Relaxed structures from a DFT study of the gas-phase protolysis SnCl4 + H2O2 → Sn(OOH)Cl3 + HCl

They can include metastable forms and fragments. Learned potentials proposed many of the starting structures.

A free molecule (3 Cl, 1 H, 2 O and 1 Sn atoms, singlet), relaxed in ωB97X-D3(BJ):
7
pbc="F F F"
Sn -0.565 0.562 0.057
Cl -2.386 -0.697 0.566
Cl -1.173 2.414 -1.118
Cl 0.537 1.141 1.966
O 0.678 -0.423 -1.101
O 0.981 -1.565 -0.267
H 1.928 -1.431 -0.103
